DFT results

Within r²SCAN, La₃AgSiS₇ in P6₃, no. 173 is found to have a slope of E_g versus pressure of -17.0 meV/GPa, a computed hydrostatic deformation potential of the gap (dE_g/dlnV) of 1.13 eV, a computed logarithmic volume derivative of the minimum direct bandgap of 0.76 eV and a bulk modulus of elasticity of 66.4 GPa.
Within r²SCAN, NiGaCr4Se8 in F-43m is found to have a slope of E_g versus pressure of 5.4 meV/GPa, a computed hydrostatic deformation potential of the gap (dE_g/dlnV) of -0.41 eV, a computed logarithmic volume derivative of the minimum direct bandgap of -0.50 eV, a volume scaling exponent of the magnetic moment of 0.58 and a bulk modulus of elasticity of 76.1 GPa.
Within r²SCAN, Ge₂ON₂ in Cc, no. 9 is found to have a slope of E_g versus pressure of 66.9 meV/GPa, a computed hydrostatic deformation potential of the gap (dE_g/dlnV) of -6.80 eV, a computed logarithmic volume derivative of the minimum direct bandgap of -7.16 eV and a bulk modulus of elasticity of 102 GPa.
ZnBeO₂ in I4̄2d, no. 122 was studied in r²SCAN, where its slope of E_g versus pressure equals 21.8 meV/GPa, its computed hydrostatic deformation potential of the gap (dE_g/dlnV) equals -3.95 eV, its computed logarithmic volume derivative of the minimum direct bandgap equals -3.95 eV and its bulk modulus of elasticity equals 181 GPa.